DFT results

crystal & symmetry & case & functional & remark & isotropic ⁹¹Zr hyperfine coupling a [MHz] \\
\hline
ordered Hf$_{0.5}$Zr$_{0.5}$O$_{2}$ & Pc & lanthanum–vacancy complex (La$_{\mathrm{Zr}}$–v$_{\mathrm{O}}$), polar orthorhombic phase, Hf and Zr in alternate (001) planes, charge 0, spin 1/2, on the O site with 1 Hf and 2 Zr at a mean 2.11 Å, about C1 symmetry, nucleus: Zr with 6 O at 2.02 to 2.24 Å, 3.58 Å from the atom with the most spin & PBEsol on HSE06 geometries & the isotropic part is numerically unsure by about 3 MHz; the isotropic part lacks core polarization & -40.1 \\